Simulation summary

Cu (Fm-3m), Mo_Cu–Cl_Cu defect pair, 108-site supercell
functional: PBEsol on rescaled r2SCAN geometries
remark: not checked against measurements; only an order of magnitude, with no vibrational entropy
base-10 logarithm of the mass-action constant for pair formation at 100 °C (dilute solution, concentrations per host atom): 3.1
base-10 logarithm of the mass-action constant for pair formation at 400 °C (dilute solution, concentrations per host atom): 2.4